First-principles data

Calculations on Cl in place of one Si atom in the top plane of the Mo/Si-terminated tetragonal MoSi2(110) surface (Cl relaxes off the site) with rev-vdW-DF2 (remark: this method missed its lab check on pure metals) yield a substitution energy of Cl for Si (Cl referenced to gas-phase HCl minus ½ H₂, Si to solid Si) of -0.30 eV and a segregation energy ΔE_seg referenced to a like site 4.5 Å beneath the surface (negative values favour this site) of -4.00 eV.

Calculations on substitutional Sb on one Si site 0.6 Å below the Si-terminated C54-TiSi₂(111) surface (axes a < b < c, Sb relaxes off the site) with RPBE on rescaled rev-vdW-DF2 geometries (remark: the same calculation in rev-vdW-DF2 missed its lab check on pure metals; the clean surface is partly reconstructed) yield a substitutional impurity formation energy (μ_Sb set by gaseous SbH₃ minus 3/2 H₂, μ_Si by bulk solid Si) of -1.23 eV and a segregation energy ΔE_seg referenced to a like site 4.4 Å beneath the surface (negative values favour this site) of -1.49 eV.

With BEEF-vdW on rescaled rev-vdW-DF2 geometries, we obtain for B in place of one Cu atom 1.2 Å below the Cu(110) surface (B relaxes off the site) (remark: the same calculation in rev-vdW-DF2 missed its lab check on pure metals; a whole plane shifted sideways, so it may depend on the slab's size) a substitutional impurity formation energy (μ_B set by gaseous BH₃ minus 3/2 H₂, μ_Cu by bulk solid Cu) of 0.63 eV.

With r2SCAN+rVV10 on rescaled rev-vdW-DF2 geometries, we obtain for a single substitutional Pt impurity in the surface plane of Ir(100) (remark: the same calculation in rev-vdW-DF2 missed its lab check on pure metals; the real surface reconstructs, unlike this one) an E_f(Pt_Ir) with respect to solid Pt and Ir of -0.50 eV and a segregation energy ΔE_seg referenced to a like site 3.8 Å beneath the surface (negative values favour this site) of -0.68 eV.

Calculations on As in place of one Ti atom 2.2 Å below the TiN(100) surface with RPBE on rescaled rev-vdW-DF2 geometries (remark: the same calculation in rev-vdW-DF2 missed its lab check on pure metals) yield a substitutional impurity formation energy (μ_As set by gaseous AsH₃ minus 3/2 H₂, μ_Ti by bulk solid Ti) of 6.21 eV and a segregation energy ΔE_seg referenced to a like site 4.2 Å beneath the surface (negative values favour this site) of 0.03 eV.

Calculations on substitutional Sn at a lattice site 2.3 Å below the stepped Mo(321) surface with rev-vdW-DF2 (remark: this method missed its lab check on pure metals) yield an energy to substitute tin for molybdenum, with solid α-tin and solid molybdenum as reservoirs of 0.94 eV and a segregation energy ΔE_seg referenced to a like site 4.0 Å beneath the surface (negative values favour this site) of 0.22 eV.

Calculations on Ag_Ti substitutional defect in amorphous Ti₃₅Al₁₅N₅₀ (mean over sites) with RPBE on r2SCAN geometries (remark: not checked against measurements; a learned potential made the glass) yield a substitutional defect formation energy (bulk Ag and bulk Ti reservoirs) of 3.37 eV.

Calculations on the Ag_Pd defect 3.9 Å below the Pd(100) surface with BEEF-vdW on rescaled rev-vdW-DF2 geometries (remark: the same calculation in rev-vdW-DF2 missed its lab check on pure metals) yield an E_f(Ag_Pd) with respect to solid Ag and Pd of -0.06 eV.

Calculations on Ge substituting for one Si atom at a depth of 4.4 Å in Co/Si-terminated CoSi(100) with r2SCAN+rVV10 on rescaled rev-vdW-DF2 geometries (remark: the same calculation in rev-vdW-DF2 missed its lab check on pure metals; the slab may have a lower magnetic state; the clean slab may be magnetic) yield an E_f(Ge_Si) with respect to solid Ge and Si of 1.04 eV.

Calculations on Ag_Ta in TaSi₂(101̄2) (Si-terminated, site depth 4.2 Å) with rev-vdW-DF2 (remark: this method missed its lab check on pure metals) yield an E_f(Ag_Ta) with respect to solid Ag and Ta of 3.64 eV.

With RPBE on rescaled rev-vdW-DF2 geometries, we obtain for C in place of one Ta atom 3.7 Å below the N-terminated ε-TaN(10-11) surface (C relaxes off the site) (remark: the same calculation in rev-vdW-DF2 missed its lab check on pure metals; metastable, as a structure with a displaced host atom lies over 1 eV lower) a reaction energy for C substitution on the Ta site, consuming CH₄(g) and producing 2 H₂(g) and Ta(s) of 8.30 eV.

Calculations on Pt substituting for one Si atom at a depth of 4.6 Å in Si-terminated NiSi₂(111) with r2SCAN+rVV10 on rescaled rev-vdW-DF2 geometries (remark: the same calculation in rev-vdW-DF2 missed its lab check on pure metals) yield an E_f(Pt_Si) with respect to solid Pt and Si of -0.55 eV.

Calculations on Si in place of one W atom 5.1 Å below the Si-terminated tetragonal WSi2(112) surface with BEEF-vdW on rescaled rev-vdW-DF2 geometries (remark: the same calculation in rev-vdW-DF2 missed its lab check on pure metals) yield an E_f(Si_W) with respect to solid Si and W of 3.62 eV.

With r2SCAN+rVV10 on rescaled rev-vdW-DF2 geometries, we obtain for F substituting for one Ru atom in the outermost plane of stepped Ru(101̄5) (F relaxes off the site) (remark: the same calculation in rev-vdW-DF2 missed its lab check on pure metals) a substitution energy of F for Ru (F referenced to gas-phase HF minus ½ H₂, Ru to solid Ru) of -0.44 eV and a segregation energy ΔE_seg referenced to a like site 3.9 Å beneath the surface (negative values favour this site) of -4.83 eV.

With r2SCAN+rVV10 on rescaled rev-vdW-DF2 geometries, we obtain for C in place of one Si atom 0.4 Å below the Si-terminated NbSi2(10-12) surface (C relaxes off the site) (remark: the same calculation in rev-vdW-DF2 missed its lab check on pure metals) a reaction energy for C substitution on the Si site, consuming CH₄(g) and producing 2 H₂(g) and Si(s) of 3.08 eV and a segregation energy ΔE_seg referenced to a like site 4.1 Å beneath the surface (negative values favour this site) of -1.47 eV.

Calculations on the Zr_Al defect in the first atomic plane of the Al-terminated (001) facet of θ-CuAl₂ with r2SCAN+rVV10 on rescaled rev-vdW-DF2 geometries (remark: the same calculation in rev-vdW-DF2 missed its lab check on pure metals) yield an E_f(Zr_Al) with respect to solid Zr and Al of -0.32 eV and a segregation energy ΔE_seg referenced to a like site 4.7 Å beneath the surface (negative values favour this site) of 0.30 eV.